DFT results

| Formula | Functional | Remark | Result |
|---|---|---|---|
| reaction C2* → 2 C* on Si-terminated HfSi(210) (axes b < c < a) | harmonic transition-state theory on RPBE//rev-vdW-DF2 | the saddle has no imaginary mode on a rigid slab; the surface itself rearranges | log10 of the forward rate coefficient in s⁻¹ at 200 °C -4.7; log10 of the forward rate coefficient in s⁻¹ at 300 °C -1.5; log10 of the forward rate coefficient in s⁻¹ at 400 °C 0.8 |
| SiFI2 adsorbed on δ-Ni2Si(100) (b < a < c setting) with Ni termination | optB88-vdW//rev-vdW-DF2 | the same calculation in rev-vdW-DF2 missed its lab check; some starts fell apart, so it may be short-lived | formation energy (gas-phase reference states: HF, SiH4, HI, H2) -5.06 eV |